compound	space group	case	theory	result
ordered CdS0.25Se0.25Te0.5	R3m	ε_biax = -1% in the (0001) plane	DFT-LDA	strain energy 1.565 meV per atom; average of the two in-plane principal stresses (tension taken as positive) -0.855 GPa
Al6P2AsSb3	P3m1	ε_biax = -3% in the (11-20) plane	PET-OMAD-S (machine-learned potential)	strain energy 15.92 meV per atom; average of the two in-plane principal stresses (tension taken as positive) -3.338 GPa
Mg3BN3	P4/mmm	-1.5% biaxial strain in the (001) plane	GGA-PBEsol	strain energy 4.487 meV per atom; average of the two in-plane principal stresses (tension taken as positive) -4.545 GPa
NaBC	P63/mmc	ε_biax = +3% in the (0001) plane	r²SCAN	strain energy 28.48 meV per atom; average of the two in-plane principal stresses (tension taken as positive) 15.06 GPa
SiSe2	I-42d	ε_biax = +3.6% in the (001) plane	PET-OMat-S (machine-learned potential)	strain energy 3.932 meV per atom; average of the two in-plane principal stresses (tension taken as positive) 0.754 GPa
In6NP2As3	P3m1	ε_biax = +1% in the (0001) plane	r²SCAN	strain energy 2.053 meV per atom; average of the two in-plane principal stresses (tension taken as positive) 1.283 GPa
GeSi2	I-4m2	-1% biaxial strain in the (001) plane	Tersoff (force field)	strain energy 1.967 meV per atom; average of the two in-plane principal stresses (tension taken as positive) -1.523 GPa
CaRhCoP2	I-4m2	+1.5% shear strain between [110] and [001]	MACE-MPA-0 (machine-learned potential)	strain energy 0.609 meV per atom; shearing stress 0.875 GPa
AgTlSe2	R-3m	-1.2% biaxial strain in the (11-20) plane	PET-MAD-S 1.6 (machine-learned potential)	strain energy 1.626 meV per atom; average of the two in-plane principal stresses (tension taken as positive) -0.966 GPa
Cu2Ga2STe3	C2	+5.4% shear strain between [100] and [010]	PET-OMat-S+D3(BJ) (machine-learned potential)	strain energy 8.226 meV per atom; shearing stress 2.007 GPa
BiIn2SbSe4	P2/m	ε_biax = +1.6% in the (001) plane	DFT-LDA	strain energy 3.002 meV per atom; average of the two in-plane principal stresses (tension taken as positive) 1.151 GPa
coesite (SiO2)	-	ε_biax = +0.5% in the (010) plane	GGA-PBEsol	strain energy 0.406 meV per atom; average of the two in-plane principal stresses (tension taken as positive) 1.133 GPa
GaZn2AgSe4	I-42m	+2.4% axial strain in the [110] direction	r2SCAN+D4	strain energy 2.716 meV per atom; tension-positive uniaxial stress 1.542 GPa
AlN	F-43m	-1.5% uniaxial strain along [111], other dimensions held	PBEsol+D3(BJ)	strain energy 3.461 meV per atom; tension-positive uniaxial stress -6.855 GPa
rock-salt MgSe	Fm-3m	-3% uniaxial strain along [111], other dimensions held	DFT-LDA	strain energy 7.367 meV per atom; tension-positive uniaxial stress -3.961 GPa
ordered Ge0.75Si0.25	P3m1	ε_biax = +1% in the (0001) plane	r²SCAN	strain energy 2.468 meV per atom; average of the two in-plane principal stresses (tension taken as positive) 1.927 GPa